Computed values

tetragonal AgCu2PTe4 in I-42m
functional: r²SCAN
remark: without LO-TO splitting
highest optical phonon frequency at Γ: 301 cm^-1